DFT results

compound	symmetry	case	functional	remark	formation energy [eV]
rock-salt HfC	Fm-3m	neutral H interstitial, 32-atom cell, Hf-rich	rSCAN	doubtful: it includes the strain energy of another functional's geometry	0.79
CdZnO2	P3m1	neutral zinc vacancy (V_{Zn}) (site 1 of 2), 32-atom supercell, referenced to the pure elements	DFT-PBEsol	-	5.66
Hf2Ge	I4/mcm	neutral oxygen interstitial defect (O_{i}), 24-atom supercell, Hf-rich conditions	DFT-PBE	doubtful: it includes the strain energy of another functional's geometry	-3.88
alpha-ditantalum carbide	P-3m1	neutral carbon vacancy (V_{C}), 27-atom supercell, Ta-rich conditions	MACE-MPA-0 (machine-learned potential)	-	0.70
magnesium monoxide (MgO)	-	neutral oxygen vacancy (V_{O}), 32-atom supercell, Mg-rich conditions	DFT-PBE	-	1.24
CuPt-ordered In2AsSb	-	neutral arsenic-on-antimony antisite (As_{Sb}), 28-atom supercell, referenced to the pure elements	DFT-PBEsol	-	-0.28
BC2As	Pmm2	neutral carbon-on-boron antisite (C_{B}), biaxially strained by +1% in the (100) plane, supercell of 32 atoms, pure-element chemical potentials	PET-MAD-S 1.6 (machine-learned potential)	-	1.96
HfTiC2	R-3m	neutral titanium-on-hafnium antisite (Ti_{Hf}), 28-atom supercell, referenced to the pure elements	DFT-r2SCAN	-	0.34
MoRe	R-3m	neutral rhenium-on-molybdenum antisite (Re_{Mo}), 32-atom supercell, Mo-rich conditions	DFT-PBE	-	-0.79
ZrScHg6	P-6m2	neutral zirconium-on-mercury antisite (Zr_{Hg}) (site 1 of 2), 24-atom supercell, referenced to the pure elements	DFT-PBEsol	-	0.29
cubic spinel cadmium indium oxide	-	neutral oxygen vacancy (V_{O}), 28-atom supercell, referenced to the pure elements	SevenNet-l3i5 (machine-learned potential)	-	3.95
GeSn3Si2N8	C2	neutral tin vacancy (V_{Sn}) (site 2 of 2), 28-atom supercell, referenced to the pure elements	SevenNet-0+D3(BJ) (machine-learned potential)	-	7.63
cubic trihafnium tetranitride	-	neutral lithium interstitial defect (Li_{i}), 28-atom supercell, N-rich conditions	WC	doubtful: it includes the strain energy of another functional's geometry	3.76
WMoSe2Te2	P-6m2	neutral Se vacancy, 24-atom cell, from the pure elements	DFT-PBEsol	doubtful: it includes the strain energy of another functional's geometry	3.49
In2Ga4Sb3As3	P3m1	neutral gallium self-interstitial (Ga_{i}), 36-atom supercell, referenced to the pure elements	DFT-r2SCAN	doubtful: it includes the strain energy of another functional's geometry	1.56
CdHg3Te4	Pmm2	neutral Hg vacancy (site 2 of 4), 32-atom cell, from the pure elements	r²SCAN+rVV10+SOC	doubtful: it includes the strain energy of another functional's geometry	1.37
A15 triniobium germanide	-	neutral niobium vacancy (V_{Nb}), 32-atom supercell, Nb-rich conditions	DFT-PBEsol	-	1.97
Mg2Cd3Te5	Cm	neutral magnesium self-interstitial (Mg_{i}), 30-atom supercell, referenced to the pure elements	PBE+D3(BJ)	doubtful: it includes the strain energy of another functional's geometry	1.26
tungsten(IV) sulfide (WS2)	-	neutral sulfur vacancy (V_{S}) in a sheet, 36-atom supercell, W-rich conditions	DFT-PBE	-	1.58
PbSnSe2	R-3m	neutral lithium interstitial defect (Li_{i}), 28-atom supercell, referenced to the pure elements	MACE-MPA-0 (machine-learned potential)	-	-0.71
GaAlNP	P3m1	neutral Al vacancy (next to 3 N), 36-atom cell, from the pure elements	DFT-PBE	-	3.19
HfTiZr2O8	I-42m	neutral oxygen vacancy (V_{O}) (3-fold site), 24-atom supercell, referenced to the pure elements	MACE-MPA-0 (machine-learned potential)	-	5.27
SnGe3SeTe3	P1	neutral germanium vacancy (V_{Ge}) (site 3 of 3), (001) biaxial strain ε = -1% (indexed on the ordered crystal's axes), 32 atoms per cell, elemental reference states	PET-MAD-S 1.6 (machine-learned potential)	-	-0.04
RbKTiCl6	F-43m	neutral K-on-Rb antisite, 36-atom cell, from the pure elements	SevenNet-l3i5 (machine-learned potential)	-	0.10
HfTi2GeO8	Cmm2	neutral oxygen vacancy (V_{O}) (site 1 of 4), 24-atom supercell, referenced to the pure elements	MACE-MPA-0 (machine-learned potential)	-	3.80
Mn3SeTe2	P-3m1	neutral Te-on-Mn antisite (next to 6 Te), 24-atom cell, from the pure elements	DFT-PBEsol	-	1.02
NbWMo	P3m1	neutral tungsten vacancy (V_{W}), 27-atom supercell, referenced to the pure elements	PET-MAD-S 1.6 (machine-learned potential)	-	3.15
GaAlP2	R3m	neutral gallium vacancy (V_{Ga}), 28-atom supercell, referenced to the pure elements	SevenNet-0+D3(BJ) (machine-learned potential)	-	2.92
YScO3	R3c	neutral Y-on-Sc antisite, 30-atom cell, from the pure elements	DFT-PBEsol	-	0.35
cubic SrF2	Fm-3m	neutral F vacancy, 24-atom cell, F-rich	optB86b-vdW	doubtful: it includes the strain energy of another functional's geometry	6.79
infinite-layer CaCuO2	-	neutral calcium-on-copper antisite (Ca_{Cu}), 32-atom supercell, referenced to the pure elements	SevenNet-l3i5 (machine-learned potential)	-	-2.83
Ni2Al5	C2/m	neutral aluminum vacancy (V_{Al}) (next to 8 Al and 5 Ni), 28-atom supercell, Ni-rich conditions	DFT-PBEsol	-	0.38